Calculated properties

With ωB97M-V//r²SCAN+rVV10, we obtain for MoO2Cl2 adsorbed on a full inhibitor layer of (diethylamino)trimethylsilane (bound by SiMe3(NEt2) + H* → SiC3H9* + C4H11N; 2.8 per nm²), less one molecule per cell, on amorphous SiO2 with 4.1 OH/nm² (in-plane cell area 1.45 nm²) (remark: not checked against measurements; one patch of a glass that a learned potential made; the slab has a lower form) a molecular adsorption energy (negative if bound) of -0.61 eV.
Calculations on an O atom (neighbours Ga at 1.85 Å (which has 5 O), Ga at 1.87 Å (2 O), Ga at 1.96 Å (6 O); 2.94 Å from the defect) at an O vacancy holding one H (charge 0; as H on metal; the missing O was bonded to 3 Ga; nearest metals Ga at 1.6 Å, Ga at 1.8 Å, Ga at 2.3 Å, Ga at 3.4 Å and Ga at 3.5 Å) in a-GaZnO (Ga:Zn = 5:1) with HSE06 on r²SCAN geometries (remark: a learned potential made the glass; this form is never the stable one in HSE06) yield a net s spin on the atom (in its PAW sphere) of 0.006 electrons and a net p spin on the atom (in its PAW sphere) of 0.043 electrons.
With HSE06 on r²SCAN geometries, we obtain for an O atom (bonded to 3 In and 1 Ga at 1.83 to 2.34 Å) in amorphous InGaZnO4 (cooled at 3 K/ps) (defect-free, quenched sample 3) (remark: such values missed their lab check; a learned potential made the glass) a quadrupole coupling C_Q of ¹⁷O of -2.80 MHz.
With r²SCAN on HSE06 geometries, we obtain for interstitial Ti in wurtzite GaN [P63mc] (charge +3, spin 1/2, about Cs symmetry, nucleus: Ga with 4 N at 1.93 to 2.05 Å, 4.2 Å from the atom with the most spin, mean of 2 alike) (remark: the isotropic part lacks core polarization; in a test radical the isotropic part was over 25% off the all-electron value) an isotropic ⁶⁹Ga hyperfine coupling a of -3.29 MHz and an axial ⁶⁹Ga hyperfine coupling b (A∥ = a + 2b) of -0.37 MHz.
Calculations on a substitutional silicon impurity at the hafnium site paired with a fluorine interstitial defect in monoclinic HfO2 (most stable configuration of each charge state) with DD-r²SCAN (remark: not checked against measurements) yield a lowest principal value of the elastic dipole (positive if it expands the crystal) (charge -1, Fermi level at the valence band top) of 14.5 eV, a middle principal value of the elastic dipole (positive if it expands the crystal) (charge -1, Fermi level at the valence band top) of 21.6 eV and a highest principal value of the elastic dipole (positive if it expands the crystal) (charge -1, Fermi level at the valence band top) of 23.2 eV.
Calculations on Al on Si's site next to interstitial H in β-Si3N4 [P63/m] (charge -1, spin 1/2, about Cs symmetry, nucleus: N with 2 Si at 1.70 Å and 1 Al at 1.84 Å, 2.37 Å from the atom with the most spin) with r²SCAN on HSE06 geometries (remark: this charge is never the stable one) yield a net spin on the atom (in its Voronoi cell) of 0.070 electrons.
With r²SCAN ΔSCF, we obtain for an O atom (bonded to 4 Hf at 2.12 to 2.40 Å; 2.2 Å from the defect's centre; 4.0 Å into the monoclinic HfO2(010) from the electrode's outer plane) at an O vacancy (1.9 Å into the monoclinic HfO2(010) from the electrode's outer plane) in a stack of monoclinic HfO2(010) film with Mo(110) top and bottom electrodes and 5.6 × 10¹⁴ cm⁻² of extra oxygen (remark: atoms' shifts narrowly missed their lab check; one small model of the interface) a core-level O 1s binding-energy shift (relative to the same atom without the defect) of 0.15 eV.
With transition-state theory on HSE06-D3(BJ)//r²SCAN+rVV10 with a ωB97M-V cluster correction, we obtain for the etch step (*Si)2(*SiH)SnF + HF(g) → (*Si)(*SiH)SnF2 + *SiH (HF breaking the Sn-Si back bond; Sn in place of the reacting Si atom) on Si(100)-(2×1):H with one H per dimer atom (A_cell = 1.18 nm²) (remark: r2SCAN+rVV10 missed its lab check on barriers) a log10 of the rate of crossing the barrier in s⁻¹ (from the gas at 1 Torr, per free site, 25 °C) of -16.6, a log10 of the rate of crossing the barrier in s⁻¹ (from the gas at 1 Torr, per free site, 250 °C) of -8.1, a log10 of the rate of crossing the barrier in s⁻¹ (from the gas at 1 Torr, per free site, 600 °C) of -3.5, a log10 of the rate constant of crossing the barrier in s⁻¹ (from the adsorbed state, 25 °C) of -15.6, a log10 of the rate constant of crossing the barrier in s⁻¹ (from the adsorbed state, 250 °C) of -3.3 and a log10 of the rate constant of crossing the barrier in s⁻¹ (from the adsorbed state, 600 °C) of 3.3.
With ωB97M-V//ωB97X-D3(BJ), we obtain for the gas-phase ion-pair formation e⁻ + InMe2(acac) → InMe2⁺ + acac⁻ + e⁻ (acac: acetylacetonato) (remark: not checked against measurements) a thermochemical threshold energy at 0 K of 7.22 eV.
Calculations on a C atom (in C6H18HfN3; bonded to 3 H and N; one of 6 alike) of the adsorbed product of the step O-H* + Hf(NMe2)4 → O-Hf(NMe2)3* + HNMe2 on hydroxylated monoclinic ZrO2(-111), with 4.5 bridging OH per nm² (coverage 0.75 per nm²) with r²SCAN ΔSCF on r²SCAN+rVV10 geometries (remark: its lab check passed, but had no case like this; the product may have lower forms) yield a core-level C 1s binding energy (from the vacuum level of the adsorbate-free surface, calibrated to one measured line) of 290.08 eV.
With ωB97M(2)//PBE0-D3(BJ), we obtain for the gas-phase reaction ReF6 → ReF5 + F (remark: spin-orbit coupling is treated only roughly) a bond dissociation enthalpy at 298 K of 384.2 kJ/mol.
With r²SCAN ΔSCF on r²SCAN+rVV10 geometries, we obtain for a surface Mo atom (bonded to H, O and 10 Mo; 1.2 Å below the adsorbate-free surface's top heavy atom) beside reacted B2H6 (split into B2H5 (on Mo and O) and H (on Mo)) on Mo(110) surface with a 1/2 ML (2×1) oxygen overlayer in threefold sites (θ = 0.89 nm⁻²) (remark: its lab check passed, but had no case like this; other products may be lower) a core-level Mo 3d5/2 binding energy (from the Fermi level, calibrated to one measured line) of 227.82 eV, a core-level Mo 3d5/2 binding-energy shift (relative to the substrate's own line) of -0.08 eV, an initial-state part of the Mo 3d5/2 shift (relative to the substrate's own line) of 0.04 eV and a final-state (screening) part of the Mo 3d5/2 shift (relative to the substrate's own line) of -0.12 eV.